- BiAlSb2Te6 (R3m, #160): r2SCAN+D3(BJ) density 6.501 g/cm³, mean distance to the nearest neighbour 2.967 Å, lattice constant a 4.224 Å, lattice constant c 61.74 Å, mean distance from the Al site to its 6 nearest neighbours 2.881 Å
- Ga2AsSb (P3m1, #156), under biaxial strain of +3% in the (0001) plane: PBE+D3(BJ) energy relative to the unstrained cell 17.50 meV/atom, mean in-plane stress, positive in tension 3.467 GPa
- CaCdO2 (P4/mmm): MACE-MPA-0 (machine-learned potential) highest zone-centre vibration of the computed cell 370.4 cm⁻¹
- Sn2ZrPtS4Se4, freestanding sheet, uniaxial ΔL/L_0 = +0.75% along the in-plane direction orthogonal to a shortest lattice vector: r2SCAN energy relative to the unstrained cell 0.492 meV/atom, uniaxial stress, positive in tension 0.522 N/m
- Hf-Cr-Fe compound HfCrFe2 (P4/mmm, #123), -3.6% [001] uniaxial strain: r2SCAN density of states within about 0.2 eV of the Fermi level 1.023 states/eV per atom, mean Fermi velocity 2.210 10⁵ m/s, energy relative to the unstrained cell 14.36 meV/atom, uniaxial stress, positive in tension -8.967 GPa
- SbB3N4 (Imm2, #44): PBE+D3(BJ) volume 13.0 Å³ per atom
- nickel bismuth hafnium oxide (NiBi2HfO6) (R3, #146): PBEsol largest spin moment on one atom 1.583 μB
- Pt-Ag-Cu compound PtAgCu4 (Pm, #6), +1% biaxial (001) strain at constant perpendicular cell length: MACE-MPA-0 (machine-learned potential) energy relative to the unstrained cell 2.623 meV/atom, mean in-plane stress, positive in tension 2.982 GPa